Calculated properties

Task: estimate the DFT (r2SCAN) result for the (001) surface of pyrite-type FeTe2 [Pa-3] (9.3 Å film).
Answer: surface energy 0.8 J/m²

Q: What does EAM (force field) give for a (100)-oriented surface of FeCo4Ni8 [C2/m, #12] (11.7 Å thin film)?
A: The surface energy is 2.2 J/m².

Task: estimate the hybrid DFT (HSE06) result for the (100) surface of NiS2 [Pnnm] (9.0 Å film) (remark: doubtful: it includes the strain energy of another functional's geometry).
Answer: surface energy 0.5 J/m²

Q: What does PET-OMat-S (machine-learned potential) give for the (10-10) surface of delta-Pd2Al3 [P-3m1] (14.6 Å film)?
A: The surface energy is 1.7 J/m².

Q: What does PET-MAD-S 1.6 (machine-learned potential) give for the (100) surface of In5PAs4 [I4/mmm] (6.0 Å film)?
A: The surface energy is 0.7 J/m².

Q: What does DFT (r2SCAN) give for the (0001) surface of ScPt2Zn2Ga2 [R-3m] (13.8 Å film)?
A: The surface energy is 1.3 J/m².

Task: estimate the DFT (PBEsol) result for the (100) surface of B2NP [P-4m2] (4.3 Å film).
Answer: surface energy 1.9 J/m²

Q: What does DFT (PBEsol) give for a (110)-oriented surface of Ta4W3Mo4 [C2/m, #12] (13.3 Å thin film)?
A: The surface energy is 3.3 J/m².

Task: estimate the DFT (LDA) result for a (010)-oriented surface of LaCO [C2/m, #12] (5.9 Å thin film) (remark: doubtful: it includes the strain energy of another functional's geometry).
Answer: surface energy 1.1 J/m²

Q: What does DFT (r2SCAN) give for a (11-20)-oriented surface of BaIr [P6_3/mmc, #194] (10.5 Å thin film) (remark: doubtful)?
A: The surface energy is 0.8 J/m².

Q: What does DFT (PBEsol) give for the (110) surface of Hg2SeTe [I-42d] (4.5 Å film)?
A: The surface energy is 0.2 J/m².

Q: What does hybrid DFT (HSE06) give for a (100)-oriented surface of Cs3AgF4 [Immm, #71] (8.1 Å thin film)?
A: The surface energy is 0.2 J/m².

Q: What does GAM give for a (11-20)-oriented surface of AcGaF6 [R-3m, #166] (3.6 Å thin film) (remark: doubtful: it includes the strain energy of another functional's geometry)?
A: The surface energy is 0.4 J/m².

Q: What does DFT (LDA) give for the (11-20) surface of V2CS [R-3m] (6.1 Å film) (remark: doubtful: it includes the strain energy of another functional's geometry)?
A: The surface energy is 2.6 J/m².

Task: estimate the DFT (r2SCAN) result for the (100) surface of RbLiZnO2 [C2/m] (14.3 Å film).
Answer: surface energy 0.6 J/m²

Task: estimate the DFT (PBEsol) result for the (110) surface of TiMn2Al [Fm-3m] (10.4 Å film) (remark: doubtful).
Answer: surface energy 2.6 J/m²